First-principles data

GdGe2MgPt (No. 119); SevenNet-l3i5 (machine-learned potential); lowest zone-center optical phonon frequency (negative if imaginary) 51.69 1/cm
Ag5In (No. 189); MACE-MPA-0 (machine-learned potential); lowest zone-center optical phonon frequency (negative if imaginary) 57.11 1/cm
Mo3O12W (No. 8), P = 4 GPa; PBEsol; lowest zone-center optical phonon frequency (negative if imaginary) -85.80 1/cm
LiScNiSn (F-43m); PBEsol; lowest zone-center optical phonon frequency (negative if imaginary) 170.7 1/cm; birefringence Δn (ne − no) 0.000
Be4CdHgS6 (No. 156); HSE06; lowest zone-center optical phonon frequency (negative if imaginary) 25.30 1/cm
Br2CaCl4SbTl (No. 5), +3% strain along the [001] axis, no transverse cell relaxation; r²SCAN; lowest zone-center optical phonon frequency (negative if imaginary) 27.43 1/cm; mean clamped-ion dielectric constant 3.426; directionally averaged long-wavelength refractive index 1.851
As3Ga3InN (No. 6); r²SCAN; lowest zone-center optical phonon frequency (negative if imaginary) 58.55 1/cm
As2YZr (No. 166); PBEsol; lowest zone-center optical phonon frequency (negative if imaginary) 138.7 1/cm